Computed values

Task: estimate the r2SCAN result for BeGa2O4 (I-42d).
Answer: ε<sub>∞</sub> (r2SCAN) 3.43

Q: What does r2SCAN give for LiAsP<sub>2</sub>S<sub>6</sub> (R3)?
A: The ε<sub>∞</sub> (r2SCAN) is 6.57.

Q: What does r2SCAN give for MgAl<sub>2</sub>SiN<sub>4</sub> (I-42m)?
A: The ε<sub>∞</sub> (r2SCAN) is 4.21.

Q: What does r2SCAN give for K<sub>2</sub>Mg<sub>3</sub>Te<sub>4</sub> (Pm)?
A: The ε<sub>∞</sub> (r2SCAN) is 4.59.

Task: estimate the r2SCAN result for AgMg<sub>2</sub>GaSe<sub>4</sub> (I-42m).
Answer: ε<sub>∞</sub> (r2SCAN) 5.54

Task: estimate the r2SCAN result for ZnCoRhO<sub>4</sub> (Imma).
Answer: ε<sub>∞</sub> (r2SCAN) 7.17

Task: estimate the r2SCAN result for AgMgBe<sub>2</sub>AlTe<sub>5</sub> (P1).
Answer: ε<sub>∞</sub> (r2SCAN) 6.87

Task: estimate the r2SCAN result for Hg<sub>2</sub>WO<sub>4</sub> (C2/c).
Answer: ε<sub>∞</sub> (r2SCAN) 5.44